{"formula": "CaYF5", "sg": "P21/c", "xc": "r²SCAN+U", "net spin moment [μB per atom]": 0.00}